OH-terminated α-cristobalite SiO₂(101) bearing 4.9 single Si–OH groups per square nanometer, surface O atom (bonded to Si, and to La of the adsorbate; accepting an H bond from O; 0.3 Å below the adsorbate-free surface's top heavy atom; one of 2 alike) beside the adsorbed product of the step La-O-H* + Hf(NMe2)4 → La-O-Hf(NMe2)3* + HNMe2 (earlier: LaCp3 binds at O-H and loses Cp as CpH, then H2O replaces the grafted group's Cp with OH, releasing CpH (twice)), areal coverage of 0.61 per square nanometer / r2SCAN on r2SCAN+rVV10 geometries (remark: the product may have lower forms) / ground-state QTAIM charge of O -1.54 e / net Bader charge of the core-ionized oxygen atom, core-hole charge included -0.87 e / initial-state ΔBE(O 1s) range across like atoms (max − min) 0.10 eV
amorphous MoO₃ with 4.1 × 10¹⁴ OH/cm² (model of Mo native oxide), reaction O-H* + MoCl5 → O-MoCl4* + HCl at a full inhibitor layer of ethanol (bound by EtOH + OH* → C2H5O* + H2O; 3.4 per nm²), less one molecule per cell,, surface cell area 1.46 nm², p = 10 Pa / transition-state theory on HSE06-D3(BJ)//r2SCAN+rVV10 (remark: not checked against measurements; a structure isn't fully relaxed; from a constrained structure, not a true saddle; its electronic state is in doubt; one patch of a glass that a learned potential made; the top may be a constrained point on the way into the layer; with estimated vibrations) / Arrhenius activation energy of the reaction from the adsorbed state at 400 °C 0.70 eV / decadic logarithm of the rate coefficient in s⁻¹ for reaction out of the adsorbed state at 400 °C 8.7 / log kb (base 10, backward reaction, s⁻¹) at 400 °C 10.8 / base-10 logarithm of the reactive sticking coefficient, 400 °C -0.5
amorphous In2O3, In atom (bonded to 5 O; 2.94 Å from the defect) at an O vacancy (charge +2; the missing O was bonded to 3 In; nearest metals In at 2.5 Å, In at 2.7 Å, In at 2.8 Å, In at 2.9 Å and In at 3.6 Å) / r²SCAN (remark: such values missed their lab check, which had only other elements; a learned potential made the glass) / nuclear quadrupole interaction constant C_Q(¹¹⁵In) 189 MHz / ηQ 0.49
*SiH₂Cl → *SiHCl + *H on t-MoSi₂(112) (tetragonal phase, Si-terminated) / RPBE//rev-vdW-DF2 (remark: no saddle, as the path falls straight to the products) / energy barrier of the proposed pathway from the adsorbed reactant 0.60 eV
wurtzite GaN, complex of an O atom occupying a N lattice site and the Ga vacancy, charge +1, spin 3/2, about Cs symmetry, nucleus: O with 3 Ga at 1.91 to 1.92 Å, part of the defect, 3.57 Å from the atom with the most spin / HSE06 (remark: a state with opposed spins is lower; the ground state is unsure) / isotropic hyperfine parameter a for ¹⁷O -0.91 MHz / ¹⁷O dipolar hyperfine coupling T (A∥ = a_iso + 2T) -0.69 MHz / ¹⁷O quadrupole coupling constant 5.13 MHz / quadrupolar asymmetry parameter ηQ 0.02 / local spin population from Voronoi analysis 0.014 electrons / integrated p spin density inside the atomic PAW sphere 0.011 electrons
rutile TiO2 with 1 B for Ti and 1 Ta for Ti in 8 formula units, lowest arrangement found, stress-free, space group P1 / GGA-PBEsol (remark: not checked against measurements) / calculated band gap Eg 2.23 eV
wurtzite CoO(0001) with 5.7 bridging OH per nm² (a model of cobalt's native oxide), reaction [C4H9S]* + MoCl5 → Cl* + [C4H9S]MoCl4 at a full inhibitor layer of butanethiol (bound by BuSH + OH* → C4H9S* + H2O; 5.7 per nm²), 1.40 nm² cell, gas at 10 Pa / transition-state theory on optB88-vdW//r2SCAN+rVV10 (remark: not checked against measurements; a higher saddle may lie on the way; from a constrained structure, not a true saddle; in the adsorbed product the ligand only bridges to the surface; its electronic state is in doubt; other bonds change too; the separated products may be too high; this method nearly closes the oxide's gap; with estimated vibrations) / log10(net TOF / s⁻¹) at 250 °C, without competing reactions -14.7 / log10(net TOF / s⁻¹) at 400 °C, without competing reactions -11.5 / log10(net TOF / s⁻¹) at 550 °C, without competing reactions -9.4
clean (110) surface of molybdenum, reaction TaCl5 → TaCl4* + Cl* at a full inhibitor layer of (dimethylamino)trimethylsilane (bound by SiMe3(NMe2) → SiC5H14N* + ½ H2; 2.0 per nm²), surface cell area 1.54 nm², p = 10 Pa / transition-state theory on rev-vdW-DF2//r2SCAN+rVV10 (remark: not checked against measurements; from a constrained structure, not a true saddle; the inhibitors move aside, over an unknown barrier; the top may be a constrained point on the way into the layer; with estimated vibrations) / Arrhenius activation energy of the reaction from the adsorbed state at 400 °C 0.38 eV / decadic logarithm of the rate coefficient in s⁻¹ for reaction out of the adsorbed state at 400 °C 10.8 / log kb (base 10, backward reaction, s⁻¹) at 400 °C -11.1 / base-10 logarithm of the reactive sticking coefficient, 400 °C -1.9